Compound; Space group; Method; Result
Ga7Mg3; C2/m; DFT (r2SCAN); "average net Bader charge per Mg atom 1.56 e; average net Bader charge per Ga atom -0.67 e"
Au8Ga3; Cmmm; DFT (r2SCAN); "average net Bader charge per Au atom -0.31 e; average net Bader charge per Ga atom 0.83 e"